First-principles data

formula; symmetry; functional; result
Ag5Al4; I4/mmm; r2SCAN; "states at the Fermi level per eV per atom of its element (Ag 4d) 0.067; states at the Fermi level per eV per atom of its element (Al 3p) 0.27"
AuScSnTe3; Cmcm; r2SCAN+rVV10; "states at the Fermi level per eV per atom of its element (Au 5d) 0.053; states at the Fermi level per eV per atom of its element (Sc 3d) 0.065; states at the Fermi level per eV per atom of its element (Sn 5s) 0.009; states at the Fermi level per eV per atom of its element (Sn 5p) 0.12; states at the Fermi level per eV per atom of its element (Te 5s) 0.001; states at the Fermi level per eV per atom of its element (Te 5p) 0.11"
Ti2CBi; P63/mmc; r2SCAN; "states at the Fermi level per eV per atom of its element (Ti 3d) 1.24; states at the Fermi level per eV per atom of its element (C 2p) 0.052; states at the Fermi level per eV per atom of its element (Bi 6s) 0.020; states at the Fermi level per eV per atom of its element (Bi 6p) 0.37"
HfZr2Pd5; Pbam; r2SCAN; "states at the Fermi level per eV per atom of its element (Hf 5d) 0.69; states at the Fermi level per eV per atom of its element (Zr 4d) 1.04; states at the Fermi level per eV per atom of its element (Pd 4d) 0.20"
Ti5MoGa2; P-4m2; r2SCAN; "states at the Fermi level per eV per atom of its element (Ti 3d) 1.07; states at the Fermi level per eV per atom of its element (Mo 4d) 1.01; states at the Fermi level per eV per atom of its element (Ga 4s) 0.023; states at the Fermi level per eV per atom of its element (Ga 4p) 0.27"
CaYZnAl; P4mm; r2SCAN; "states at the Fermi level per eV per atom of its element (Ca 3d) 0.35; states at the Fermi level per eV per atom of its element (Y 4d) 0.79; states at the Fermi level per eV per atom of its element (Zn 3d) 0.009; states at the Fermi level per eV per atom of its element (Al 3p) 0.35"
Ta6NiAl2; P-62m; r2SCAN; "states at the Fermi level per eV per atom of its element (Ta 5d) 0.64; states at the Fermi level per eV per atom of its element (Ni 3d) 0.48; states at the Fermi level per eV per atom of its element (Al 3p) 0.11"
SrIr6In12; R-3m; r2SCAN; "states at the Fermi level per eV per atom of its element (Sr 4d) 0.26; states at the Fermi level per eV per atom of its element (Ir 5d) 0.37; states at the Fermi level per eV per atom of its element (In 5s) 0.048; states at the Fermi level per eV per atom of its element (In 5p) 0.26"
Ca3Ga11; Immm; r2SCAN; "states at the Fermi level per eV per atom of its element (Ca 3d) 0.30; states at the Fermi level per eV per atom of its element (Ga 4s) 0.082; states at the Fermi level per eV per atom of its element (Ga 4p) 0.25"
2H-vanadium(IV) telluride; -; r2SCAN+rVV10; "states at the Fermi level per eV per atom of its element (V 3d) 0.76; states at the Fermi level per eV per atom of its element (Te 5s) 0.006; states at the Fermi level per eV per atom of its element (Te 5p) 0.13"
Y2Au3Ga6; P-62m; r2SCAN; "states at the Fermi level per eV per atom of its element (Y 4d) 0.75; states at the Fermi level per eV per atom of its element (Au 5d) 0.069; states at the Fermi level per eV per atom of its element (Ga 4s) 0.038; states at the Fermi level per eV per atom of its element (Ga 4p) 0.29"
BaCa2Zn6; P6/mmm; r2SCAN; "states at the Fermi level per eV per atom of its element (Ba 5d) 0.96; states at the Fermi level per eV per atom of its element (Ca 3d) 0.61; states at the Fermi level per eV per atom of its element (Zn 3d) 0.005"